Mn2CsP2 (#139) by DFT-LDA (remark: doubtful: the run may have ended in a false, metastable or unconverged electronic or spin state) -> magnetic moment 0.64 μB/atom
TaZrSi2 (#166) by GGA-PBE -> lowest optical phonon at the zone centre (negative if imaginary) 136.4 cm⁻¹
MoW3S8 (#187) by r2SCAN+rVV10 -> elastic constant C13 10.11 GPa, elastic constant C33 48.81 GPa, elastic constant C44 15.86 GPa, Poisson's ratio (Hill average) 0.213
SrLa2Cu2O6 (I4/mmm) by GGA-PBE -> volume 13.8 Å³/atom
YSc5In2N8 (R3m), +4.5% uniaxial strain along [11-20] by r²SCAN -> lattice constant c 62.69 Å, density 5.481 g/cm³, mean distance to the nearest neighbour 2.245 Å, shortest distance from Y to its first shell of neighbours 2.339 Å, longest distance from Y to its first shell of neighbours 2.403 Å, mean transverse strain -0.880 %
MnGeTe2 (#47) by rSCAN -> largest spin moment on one atom 4.167 μB
Bi2Sb2Se3STe2 (Pm), +2.25% shear strain between [100] and [010] by DFT-LDA -> energy relative to the unstrained cell 1.368 meV/atom, shear stress 0.700 GPa
SnHf2SiO8 (Pmmm) by GGA-PBEsol -> electron effective mass 0.38 m_e
CdSiN2 (P-6m2) by PBE+D3(BJ) -> volume 14.4 Å³/atom
Sn2NbSSe5, nanosheet, -2% biaxial strain in its plane by GGA-PBE -> density of states within about 0.2 eV of the Fermi level 0.218 states/eV per atom, energy relative to the unstrained cell 7.752 meV/atom, mean in-plane stress, positive in tension -1.496 N/m
GeSi3 (#31), +3% biaxial strain in the (010) plane by GGA-PBE -> energy relative to the unstrained cell 21.54 meV/atom, mean in-plane stress, positive in tension 5.186 GPa
NiCo2IrSi8 (#160) by GGA-PBE -> density of states within about 0.4 eV of the Fermi level 0.279 states/eV per atom